DFT results

| formula | theory | valence band offset ΔE<sub>v</sub> (positive if lower in Cu<sub>2</sub>WS<sub>4</sub>) [eV] | conduction band offset ΔE<sub>c</sub> (positive if lower in Cu<sub>2</sub>WS<sub>4</sub>) [eV] |
|---|---|---|---|
| BaMoO<sub>4</sub>(001) [I4<sub>1</sub>/a] grown on Cu<sub>2</sub>WS<sub>4</sub>(001) [I-42m] | r2SCAN+rVV10 with HSE06 band edges | -1.37 | 1.85 |